Computed values

## TaMoSe4, sheet
GGA-PBE results
E_vac − EF: 5.41 eV

## CoCl2, sheet
LDA results
E_vac − EF: 5.92 eV

## NiO, sheet
revPBE results
E_vac − EF: 4.45 eV

## TiPtSTe3, 2D sheet, isotropic in-plane strain of +0.75%
GGA-PBEsol results
remark: doubtful
E_vac − EF: 4.42 eV

## SrZrTe6, 2D sheet
GGA-PBE results
remark: doubtful
E_vac − EF: 4.20 eV

## HfSnS2Te2, sheet, +3% uniaxial strain in its plane, at right angles to a shortest lattice vector, other dimensions held
GGA-PBEsol results
remark: doubtful
E_vac − EF: 5.50 eV

## TaSnS4, 2D sheet
GGA-PBEsol results
E_vac − EF: 5.50 eV

## Zn3FeBr8, 2D sheet
r²SCAN results
E_vac − EF: 5.37 eV

## VS2, 2D sheet, lattice fixed to that of SnS2
GGA-PBEsol results
E_vac − EF: 6.10 eV

## VSnS4, 2D sheet, uniaxial ΔL/L0 = -2% along the in-plane direction orthogonal to a shortest lattice vector
GGA-PBEsol results
E_vac − EF: 5.90 eV

## Zr3SnS8, 2D sheet
AM05 results
E_vac − EF: 6.42 eV

## W2SSe3, sheet
BLYP results
E_vac − EF: 4.95 eV